Calculated properties

With r²SCAN, we obtain for Cu2Ga8Pd [C2/m] a nearest-neighbour Cu–Ga distance of 2.53 angstrom, a shortest Ga–Ga distance of 2.54 angstrom and a nearest-neighbour Pd–Ga distance of 2.55 angstrom.
With r2SCAN+rVV10, we obtain for C24H38Br2NiO2P2 [P-1] a nearest-neighbour H–C distance of 1.08 angstrom, a nearest-neighbour C–O distance of 1.38 angstrom, a nearest-neighbour P–O distance of 1.64 angstrom, a nearest-neighbour Ni–P distance of 2.21 angstrom and a nearest-neighbour Ni–Br distance of 2.30 angstrom.
Calculations on Co2InSc3 [P4/mmm] with r²SCAN yield a nearest-neighbour Sc–Co distance of 2.70 angstrom and a nearest-neighbour Sc–In distance of 3.11 angstrom.
Calculations on pseudobrookite ferric titanate with r2SCAN+U yield a nearest-neighbour Ti–O distance of 1.85 angstrom and a nearest-neighbour Fe–O distance of 1.93 angstrom.
With r²SCAN, we obtain for InNbNi [F-43m] a nearest-neighbour Nb–Ni distance of 2.58 angstrom and a nearest-neighbour Ni–In distance of 2.58 angstrom.
Calculations on FePdSe4 [C2/m] with r2SCAN+rVV10 yield a nearest-neighbour Fe–Se distance of 2.43 angstrom and a nearest-neighbour Pd–Se distance of 2.52 angstrom.
With r²SCAN, we obtain for CuPtRhSc [Pmmm] a nearest-neighbour Pt–Cu distance of 2.69 angstrom and a nearest-neighbour Sc–Rh distance of 2.69 angstrom.
With r²SCAN, we obtain for quaternary Heusler FeGaMnNi a nearest-neighbour Fe–Ga distance of 2.51 angstrom and a nearest-neighbour Mn–Ni distance of 2.51 angstrom.
Calculations on MgRuSi [Fmmm] with r²SCAN yield a shortest Si–Si distance of 2.35 angstrom, a nearest-neighbour Ru–Si distance of 2.37 angstrom and a nearest-neighbour Mg–Ru distance of 2.76 angstrom.
Calculations on Mg4NiSn [Immm] with r²SCAN yield a shortest Ni–Ni distance of 2.23 angstrom, a nearest-neighbour Mg–Ni distance of 2.50 angstrom and a nearest-neighbour Mg–Sn distance of 2.93 angstrom.
With r²SCAN, we obtain for BaPtPbH2 [P63/mmc] a nearest-neighbour Pt–H distance of 1.67 angstrom, a nearest-neighbour Pt–Pb distance of 2.81 angstrom and a nearest-neighbour Ba–H distance of 2.89 angstrom.
With r2SCAN+rVV10, we obtain for DyPaSe4 [C2/m] a nearest-neighbour Pa–Se distance of 2.73 angstrom and a nearest-neighbour Dy–Se distance of 2.85 angstrom.
Calculations on CeCu2NpO2Se2 [P4mm] with r²SCAN yield a nearest-neighbour Ce–O distance of 2.35 angstrom, a nearest-neighbour Np–O distance of 2.35 angstrom and a nearest-neighbour Cu–Se distance of 2.50 angstrom.
Calculations on AlAu2Hf [Fm-3m] with r²SCAN yield a nearest-neighbour Au–Al distance of 2.85 angstrom and a nearest-neighbour Au–Hf distance of 2.85 angstrom.
With r2SCAN+rVV10, we obtain for Br4I2Zr3 [P3m1] a nearest-neighbour Zr–Br distance of 2.76 angstrom and a nearest-neighbour Zr–I distance of 2.90 angstrom.
Calculations on Mn2O9PaPb3 [P-3m1] with r2SCAN+U yield a nearest-neighbour Mn–O distance of 1.92 angstrom, a nearest-neighbour Pa–O distance of 2.16 angstrom and a nearest-neighbour Pb–O distance of 2.52 angstrom.
Calculations on Si3Zr5 [I4/mcm] with r²SCAN yield a shortest Si–Si distance of 2.51 angstrom and a nearest-neighbour Zr–Si distance of 2.75 angstrom.
Calculations on Au2Cu2Zn3 [R-3m] with r²SCAN yield a nearest-neighbour Cu–Zn distance of 2.51 angstrom and a nearest-neighbour Au–Zn distance of 2.58 angstrom.
With r2SCAN+rVV10, we obtain for La6Pt2SSe3 [C2/m] a nearest-neighbour La–Pt distance of 2.91 angstrom, a nearest-neighbour La–S distance of 2.96 angstrom and a nearest-neighbour La–Se distance of 3.04 angstrom.
Calculations on AsBrCl6Cu [P1] with r2SCAN+U+rVV10 yield a nearest-neighbour As–Cl distance of 2.17 angstrom, a nearest-neighbour Cu–Cl distance of 2.24 angstrom and a nearest-neighbour Br–Cl distance of 2.35 angstrom.
Calculations on CoEr8Ga3 [P63mc] with r²SCAN yield a nearest-neighbour Er–Co distance of 2.64 angstrom and a nearest-neighbour Er–Ga distance of 2.89 angstrom.
Calculations on CuGaY4 [C2/c] with r²SCAN yield a nearest-neighbour Y–Cu distance of 2.74 angstrom and a nearest-neighbour Y–Ga distance of 2.98 angstrom.
Calculations on Li3(SO3)(OH) [P21/m] with r2SCAN+rVV10 yield a nearest-neighbour H–O distance of 0.96 angstrom, a nearest-neighbour S–O distance of 1.53 angstrom and a nearest-neighbour Li–O distance of 1.84 angstrom.
With r²SCAN, we obtain for CmF3 [P63/mmc] a minimum Cm–F interatomic distance of 2.35 angstrom.
With r2SCAN+rVV10, we obtain for CaGa6Se10 [C2] a nearest-neighbour Ga–Se distance of 2.34 angstrom and a nearest-neighbour Ca–Se distance of 2.96 angstrom.
Calculations on MnNi5Pt6 [Cmmm] with r²SCAN yield a nearest-neighbour Ni–Pt distance of 2.60 angstrom and a nearest-neighbour Mn–Pt distance of 2.66 angstrom.
With r²SCAN, we obtain for Al2MoZn [I-4m2] a nearest-neighbour Mo–Al distance of 2.61 angstrom and a nearest-neighbour Zn–Al distance of 2.61 angstrom.
Calculations on C2H4N8O2Rb2 [P21/c] with r2SCAN+rVV10 yield a nearest-neighbour O–H distance of 0.98 angstrom, a shortest N–N distance of 1.31 angstrom, a nearest-neighbour C–N distance of 1.34 angstrom and a nearest-neighbour Rb–O distance of 2.93 angstrom.
Calculations on Ge4Li2O9 [Pca21] with r²SCAN yield a nearest-neighbour Ge–O distance of 1.73 angstrom and a nearest-neighbour Li–O distance of 1.89 angstrom.
Calculations on Al4Ir5Ta [P4/mmm] with r²SCAN yield a nearest-neighbour Ir–Al distance of 2.56 angstrom and a nearest-neighbour Ta–Ir distance of 2.82 angstrom.
Calculations on YSc3 [P63/mmc] with r²SCAN yield a shortest Sc–Sc distance of 3.29 angstrom and a nearest-neighbour Y–Sc distance of 3.38 angstrom.
Calculations on C19H11Cl2F3N4O [Cc] with r2SCAN+rVV10 yield a nearest-neighbour H–N distance of 1.02 angstrom, a nearest-neighbour C–H distance of 1.07 angstrom, a nearest-neighbour C–N distance of 1.16 angstrom, a nearest-neighbour C–O distance of 1.22 angstrom, a nearest-neighbour C–F distance of 1.34 angstrom and a shortest N–N distance of 1.35 angstrom.